{"formula": "AcH2", "sg": "Fm-3m", "xc": "isotropic Eliashberg theory in r2SCAN", "isotropic Migdal–Eliashberg critical temperature [K]": 0.0}
{"formula": "ZrAl", "sg": "P4/mmm", "xc": "isotropic Eliashberg theory in PBEsol", "isotropic Migdal–Eliashberg critical temperature [K]": 1.5}